Within PBE, a sheet of HfZrNbTe6 (remark: doubtful) is found to have a N(E) within ~0.4 eV of E_F of 0.469 states/eV per atom.